crystal; symmetry; case; method; remark; work function [eV]
hexagonal Ti2InN(10-10) surface; No. 194; 10.6 Å thick film; PBEsol; -; 3.64
rhombohedral Co3Al4(11-20) surface; No. 160; 5.4 Å thick film; HISS; doubtful; 4.18
tetragonal HfSb2 (hafnium diantimonide); No. 140; (101) surface plane, 11.3 Å thick film; r2SCAN; -; 4.40
NaLi2CrO4; I-42m; (100) surface, 10.0 Å film; WC; -; 4.00
monoclinic TiWSi4(100) surface; No. 12; 13.6 Å thick film; r2SCAN; -; 4.57
orthorhombic Ti2TaAl3(010) surface; No. 65; 11.9 Å thick film; r2SCAN; -; 3.97
tetragonal BaTiPt(101) surface; No. 129; 11.6 Å thick film; r2SCAN; -; 3.07
orthorhombic Hf2CuSi4(001) surface; No. 63; 5.5 Å thick film; HSE06; -; 4.39
Sc3RuPt2; -; thin film exposing the (10-10) face, t_film ≈ 12 Å, surface ∥ parent {211}_cubic, outermost Pt → Ir; PBEsol; -; 3.66
Cu2AlTeSe2; Cmc21; (100) surface, 5.9 Å film; PBEsol; -; 5.46
trigonal MgSc3In2(10-10) surface; No. 164; 4.3 Å thick film; HSE06; -; 3.66
Fe6Co; R-3m; (0001) surface, 17.0 Å film; BEEF-vdW; -; 4.24